DFT results

ordered In0.5Ga0.5S (space group P4/mmm, tetragonal) / SevenNet-l3i5 (machine-learned potential) / arithmetic mean of the Voigt and Reuss shear moduli 22.37 GPa / aggregate Young's modulus Y (VRH) 59.49 GPa / stiffness matrix element C11 83.52 GPa / stiffness matrix element C12 50.89 GPa / stiffness matrix element C13 36.44 GPa / stiffness matrix element C33 110.8 GPa
CaLaNi2O6 (space group Fm-3m, cubic) / MACE-MPA-0 (machine-learned potential) / arithmetic mean of the Voigt and Reuss shear moduli 69.94 GPa / aggregate Young's modulus Y (VRH) 178.5 GPa / stiffness matrix element C11 221.2 GPa / stiffness matrix element C12 88.75 GPa / stiffness matrix element C44 72.54 GPa / polycrystalline Poisson's ratio ν (Hill average) 0.276
PtIr3Sn4 (space group R3, rhombohedral) / PET-OMat-S (machine-learned potential) / arithmetic mean of the Voigt and Reuss shear moduli 37.19 GPa / aggregate Young's modulus Y (VRH) 102.5 GPa / stiffness matrix element C11 218.3 GPa / stiffness matrix element C12 115.5 GPa / stiffness matrix element C13 114.7 GPa / stiffness matrix element C33 158.0 GPa
PdAg3 (space group P-6m2, hexagonal) / CHGNet 0.3.0 (machine-learned potential) / arithmetic mean of the Voigt and Reuss shear moduli 18.68 GPa / aggregate Young's modulus Y (VRH) 52.73 GPa / stiffness matrix element C11 126.9 GPa / stiffness matrix element C12 94.08 GPa / stiffness matrix element C13 78.46 GPa / stiffness matrix element C33 133.1 GPa
orthorhombic perovskite NaMgF3 / PET-MAD-S 1.6 (machine-learned potential) / arithmetic mean of the Voigt and Reuss shear moduli 46.50 GPa / aggregate Young's modulus Y (VRH) 116.7 GPa / polycrystalline Poisson's ratio ν (Hill average) 0.255 / polycrystalline P-wave velocity 6.728 km/s / shear sound speed (polycrystalline) 3.858 km/s / Debye characteristic temperature from elastic data 572.2 K; vs experimental value: shear modulus 46.7 GPa (perovskite, 298 K, Voigt-Reuss-Hill average)
In2GaSb3 (space group Imm2, orthorhombic), at the lattice parameters of In2AlSb3 / PBEsol / arithmetic mean of the Voigt and Reuss shear moduli 23.36 GPa / aggregate Young's modulus Y (VRH) 59.60 GPa / polycrystalline Poisson's ratio ν (Hill average) 0.276 / polycrystalline P-wave velocity 3.658 km/s / shear sound speed (polycrystalline) 2.036 km/s / Debye characteristic temperature from elastic data 211.2 K
Mg4ZrTiO8 (space group C2/m) / MACE-MPA-0+D3(BJ) (machine-learned potential) / arithmetic mean of the Voigt and Reuss shear moduli 72.05 GPa / aggregate Young's modulus Y (VRH) 187.5 GPa / polycrystalline Poisson's ratio ν (Hill average) 0.301 / polycrystalline P-wave velocity 8.169 km/s / shear sound speed (polycrystalline) 4.356 km/s / Debye characteristic temperature from elastic data 644.1 K
CrHfCN (space group R3m, rhombohedral) / SevenNet-l3i5 (machine-learned potential) (remark: not the ground state) / arithmetic mean of the Voigt and Reuss shear moduli 60.21 GPa / aggregate Young's modulus Y (VRH) 166.4 GPa / stiffness matrix element C11 383.4 GPa / stiffness matrix element C12 277.1 GPa / stiffness matrix element C13 133.1 GPa / stiffness matrix element C33 319.7 GPa
RuFe3Si4 (space group R3, rhombohedral) / PET-OMat-S (machine-learned potential) / arithmetic mean of the Voigt and Reuss shear moduli 117.7 GPa / aggregate Young's modulus Y (VRH) 297.4 GPa / stiffness matrix element C11 367.2 GPa / stiffness matrix element C12 128.0 GPa / stiffness matrix element C13 122.5 GPa / stiffness matrix element C33 402.4 GPa
ordered CdSe0.8Te0.2 (space group I-4m2, tetragonal) / PET-OMAD-S (machine-learned potential) / arithmetic mean of the Voigt and Reuss shear moduli 14.38 GPa / aggregate Young's modulus Y (VRH) 39.28 GPa / stiffness matrix element C11 73.44 GPa / stiffness matrix element C12 30.96 GPa / stiffness matrix element C13 43.22 GPa / stiffness matrix element C33 58.72 GPa
Cd4SSeTe2 (space group Pm, monoclinic) / Stillinger-Weber (force field) / arithmetic mean of the Voigt and Reuss shear moduli 25.97 GPa / aggregate Young's modulus Y (VRH) 66.18 GPa / polycrystalline Poisson's ratio ν (Hill average) 0.274 / polycrystalline P-wave velocity 3.838 km/s / shear sound speed (polycrystalline) 2.141 km/s / Debye characteristic temperature from elastic data 228.7 K
Nb2FePt3 (space group R-3m, rhombohedral) / MACE-MPA-0 (machine-learned potential) (remark: not the ground state) / arithmetic mean of the Voigt and Reuss shear moduli 106.9 GPa / aggregate Young's modulus Y (VRH) 274.4 GPa / stiffness matrix element C11 370.1 GPa / stiffness matrix element C12 140.3 GPa / stiffness matrix element C13 131.2 GPa / stiffness matrix element C33 355.1 GPa
IrWO5 (space group Amm2, orthorhombic) / MACE-MPA-0 (machine-learned potential) / arithmetic mean of the Voigt and Reuss shear moduli 54.45 GPa / aggregate Young's modulus Y (VRH) 146.7 GPa / polycrystalline Poisson's ratio ν (Hill average) 0.347 / polycrystalline P-wave velocity 5.416 km/s / shear sound speed (polycrystalline) 2.624 km/s / Debye characteristic temperature from elastic data 367.1 K
Mo9PtCoCu (space group P4mm, tetragonal) / MACE-MPA-0 (machine-learned potential) / arithmetic mean of the Voigt and Reuss shear moduli 46.42 GPa / aggregate Young's modulus Y (VRH) 130.8 GPa / stiffness matrix element C11 278.6 GPa / stiffness matrix element C12 207.0 GPa / stiffness matrix element C13 228.3 GPa / stiffness matrix element C33 255.4 GPa
ScPb2NbO6 (space group Amm2, orthorhombic) / MACE-MPA-0 (machine-learned potential) / arithmetic mean of the Voigt and Reuss shear moduli 44.30 GPa / aggregate Young's modulus Y (VRH) 114.7 GPa / polycrystalline Poisson's ratio ν (Hill average) 0.294 / polycrystalline P-wave velocity 4.529 km/s / shear sound speed (polycrystalline) 2.446 km/s / Debye characteristic temperature from elastic data 333.0 K
ordered W0.125Mo0.875N (space group Cm, monoclinic) / MACE-MPA-0 (machine-learned potential) (remark: doubtful) / arithmetic mean of the Voigt and Reuss shear moduli 196.1 GPa / aggregate Young's modulus Y (VRH) 499.9 GPa / polycrystalline Poisson's ratio ν (Hill average) 0.275 / polycrystalline P-wave velocity 7.905 km/s / shear sound speed (polycrystalline) 4.406 km/s / Debye characteristic temperature from elastic data 679.3 K
Hg3SSeTe (space group P3m1) / PET-OMat-S+D3(BJ) (machine-learned potential) / arithmetic mean of the Voigt and Reuss shear moduli 12.30 GPa / aggregate Young's modulus Y (VRH) 33.82 GPa / stiffness matrix element C11 61.34 GPa / stiffness matrix element C12 38.48 GPa / stiffness matrix element C13 32.80 GPa / stiffness matrix element C33 77.08 GPa
Nb2Cd3P4 (space group P-43m, cubic) / MACE-MPA-0 (machine-learned potential) / arithmetic mean of the Voigt and Reuss shear moduli 23.37 GPa / aggregate Young's modulus Y (VRH) 64.06 GPa / stiffness matrix element C11 121.3 GPa / stiffness matrix element C12 63.31 GPa / stiffness matrix element C44 20.23 GPa / polycrystalline Poisson's ratio ν (Hill average) 0.371
YAlSi2O7 (space group C2/m) / MACE-MPA-0 (machine-learned potential) / arithmetic mean of the Voigt and Reuss shear moduli 47.99 GPa / aggregate Young's modulus Y (VRH) 129.1 GPa
Hg2STe (space group P3m1), on the lattice of Cd2STe / PBEsol (remark: doubtful) / arithmetic mean of the Voigt and Reuss shear moduli 8.11 GPa / aggregate Young's modulus Y (VRH) 23.16 GPa / stiffness matrix element C11 66.78 GPa / stiffness matrix element C12 48.17 GPa / stiffness matrix element C13 39.89 GPa / stiffness matrix element C33 87.44 GPa
ZrTaGe2 (space group Pmmm, orthorhombic) / PBE / arithmetic mean of the Voigt and Reuss shear moduli 58.87 GPa / aggregate Young's modulus Y (VRH) 153.5 GPa
Cd4TeSe2S (space group P-42m, tetragonal) / PW91 / arithmetic mean of the Voigt and Reuss shear moduli 14.01 GPa / aggregate Young's modulus Y (VRH) 38.11 GPa / stiffness matrix element C11 56.99 GPa / stiffness matrix element C12 40.17 GPa / stiffness matrix element C13 39.63 GPa
BaSrPb2O6 (space group Fm-3m, cubic) / WC (remark: doubtful) / arithmetic mean of the Voigt and Reuss shear moduli 61.49 GPa / aggregate Young's modulus Y (VRH) 155.8 GPa / stiffness matrix element C11 234.6 GPa / stiffness matrix element C12 49.56 GPa / stiffness matrix element C44 46.51 GPa / polycrystalline Poisson's ratio ν (Hill average) 0.267
Bi2SbTe3 (space group P-3m1) / PET-OMat-S (machine-learned potential) / arithmetic mean of the Voigt and Reuss shear moduli 20.56 GPa / aggregate Young's modulus Y (VRH) 53.64 GPa / stiffness matrix element C11 87.93 GPa / stiffness matrix element C12 48.41 GPa / stiffness matrix element C13 31.44 GPa / stiffness matrix element C33 46.52 GPa